Simulation summary

crystal; system; method; remark; result
the second intermediate in the aqueous oxidation of the Si-Si bond of SiF3-SiF3 (a cluster model of silicon) by H2O2; "3 further explicit waters, etchant at 1 mol/L, multistep oxidation; at this point: adduct"; B3LYP-D4/C-PCM; -; "internuclear distance of the scissile Si–Si bond to the leaving group 2.338 Å; Si-O bond length (entering group) 1.702 Å; entering group–reaction centre–leaving group bond angle 123 deg"
gaseous FeH; name: iron monohydride; binary-encounter-Bethe (BEB) theory on G0W0 levels//ωB97X-D3(BJ); not checked against measurements; "maximum total electron-impact ionization cross section 5.12 Å²; electron kinetic energy at the ionisation cross-section peak (E_peak) 88 eV"
La substitution for Hf at the (101) twin boundary in m-HfO2; substituting on the most open Hf site, charge -1, one solute atom per 0.82 nm²; r²SCAN; "not checked against measurements; no finite-size charge correction"; impurity segregation energy with respect to a substitutional lattice site in bulk HfO2 (negative if bound) -0.83 eV
amorphous In-Ga-Zn-O (In:Ga:Zn = 3:2:1); "Ga atom (neighbours O at 1.82, 1.84, 1.88 and 1.88 Å; nearest metal In at 3.26 Å; 2.66 Å from the defect) at interstitial H (charge +1; as a hydroxyl; nearest metals Ga at 2.3 Å, Zn at 2.5 Å, Ga at 2.7 Å, In at 2.7 Å and Ga at 3.0 Å)"; r²SCAN; "not checked against measurements; a learned potential made the glass; without the cell's charged background, about 0.2 eV higher per unit of positive charge; with the core hole its sign may differ"; "initial-state contribution to the Ga 1s binding energy shift from the average over Ga atoms in the defect-free film 0.11 eV; Ga 1s binding energy shift in the initial-state approximation, relative to the same atom without the defect 0.26 eV"